Simulation summary

When orthorhombic rubidium lithium titanium oxide (RbLiTiO$_3$) (Cmcm) is calculated with r2SCAN+SOC, the spin-orbit-induced spin splitting in the valence band is 0.00 meV, the coefficient α of the SOC-induced valence-band spin splitting is 0.00 eV Å, the spin splitting of the conduction band is 0.00 meV and the SOC-induced spin-splitting parameter α (conduction band) is 0.00 eV Å.
We ran r2SCAN+SOC on triclinic thallium aluminum tin fluoride (TlAlSn$_2$F$_8$) (P$\bar{1}$) and found that its spin-orbit-induced spin splitting in the valence band is 0.00 meV, its coefficient α of the SOC-induced valence-band spin splitting is 0.00 eV Å, its spin splitting of the conduction band is 0.00 meV and its SOC-induced spin-splitting parameter α (conduction band) is 0.00 eV Å.